According to vdW-DF-cx, Rb2AsCl5 [I4mm] (remark: doubtful) has a directionally averaged hole effective mass (harmonic mean) of 2.197 m0. At the r2SCAN level, O5 Sc2 Si1 [Cmc2₁, No. 36] shows a directionally averaged hole effective mass (harmonic mean) of 1.953 m0, a polycrystalline shear modulus in the Voigt-Reuss-Hill approximation of 78.02 GPa, a Young's modulus (Voigt–Reuss–Hill average) of 197.7 GPa, a polycrystalline Poisson's ratio ν (Hill average) of 0.267 and a longitudinal sound speed in the polycrystalline material of 8.272 km/s. According to PBEsol, Ba1 Mg1 Te2 [Cmcm, No. 63] has a directionally averaged hole effective mass (harmonic mean) of 0.421 m0. At the PBEsol level, O9 Sc4 Sr3 [R3, No. 146] (remark: doubtful) shows a directionally averaged hole effective mass (harmonic mean) of 1.594 m0. According to PBEsol, Cs2 Li2 O4 Th1 [C2/m, No. 12] has a directionally averaged hole effective mass (harmonic mean) of 2.423 m0, a polycrystalline shear modulus in the Voigt-Reuss-Hill approximation of 23.56 GPa, a Young's modulus (Voigt–Reuss–Hill average) of 61.45 GPa, a polycrystalline Poisson's ratio ν (Hill average) of 0.304 and a longitudinal sound speed in the polycrystalline material of 3.662 km/s. At the MS0 level, Cl7 I1 K4 [P1, No. 1] (remark: doubtful) shows a directionally averaged hole effective mass (harmonic mean) of 0.881 m0. At the r2SCAN level, Ba1 Bi1 Ca2 P1 [P4mm, No. 99] (remark: doubtful) shows a directionally averaged hole effective mass (harmonic mean) of 0.906 m0. According to PBEsol, As3 Co4 P1 S3 Se1 [R3, No. 146] has a directionally averaged hole effective mass (harmonic mean) of 0.471 m0, a polycrystalline shear modulus in the Voigt-Reuss-Hill approximation of 120.1 GPa, a Young's modulus (Voigt–Reuss–Hill average) of 288.1 GPa, a single-crystal elastic constant C11 of 312.1 GPa, a single-crystal elastic constant C12 of 75.07 GPa and a single-crystal elastic constant C13 of 92.31 GPa. According to PBEsol+D3(BJ), O16 Se3 Te5 [Pm, No. 6] (remark: doubtful) has a directionally averaged hole effective mass (harmonic mean) of 1.281 m0. At the SOGGA level, GaAl4P2As3 [Imm2] shows a directionally averaged hole effective mass (harmonic mean) of 0.262 m0. At the r2SCAN+D3(BJ) level, As1 Ba3 Br3 [Pm3̄m, No. 221] shows a directionally averaged hole effective mass (harmonic mean) of 0.372 m0. At the rVV10 level, Ge2 S2 Sc2 Te3 [R3m, No. 160] (remark: doubtful: two programs disagree under rVV10) shows a directionally averaged hole effective mass (harmonic mean) of 1.418 m0. According to LDA, Ag1 As1 K1 Rb1 [P2₁/m, No. 11] (remark: doubtful) has a directionally averaged hole effective mass (harmonic mean) of 2.822 m0. At the PBEsol level, Cs1 Cu4 Rb1 S8 V2 [Pm, No. 6] (remark: doubtful) shows a directionally averaged hole effective mass (harmonic mean) of 1.202 m0. According to r2SCAN, Al1 In2 N5 Sc2 [R3m, No. 160] has a directionally averaged hole effective mass (harmonic mean) of 0.575 m0. At the PBEsol level, SrCaPb2TeSeS2 [Pm] shows a directionally averaged hole effective mass (harmonic mean) of 0.341 m0, a polycrystalline shear modulus in the Voigt-Reuss-Hill approximation of 27.16 GPa, a Young's modulus (Voigt–Reuss–Hill average) of 68.68 GPa, an ω_max(Γ) of the simulation cell of 212.5 cm^-1, a formation energy referenced to the Pm phases of SrCaPb₂TeS₃ and SrCaPb₂TeSe₃ of -9.945 meV atom⁻¹ and a polycrystalline Poisson's ratio ν (Hill average) of 0.264.